## Si [Fd-3m], Cr interstitial at the 90° Shockley partial dislocation, Burgers vector 1/6⟨112⟩, line along ⟨110⟩, glide plane (111), core structure: glide set, with the double-period reconstruction, one defect per 15.4 Å of line
r²SCAN results
remark: not checked against measurements
transition level above the bulk valence band (+1/0, in the bulk): 0.71 eV

## gaseous TiCl3(NSi2H6), name: trichloro(disilylamido)titanium
PBE0-D3(BJ)//ωB97X-D3(BJ) results
remark: not checked against measurements; the ion is at best metastable
adiabatic ionization energy: 9.41 eV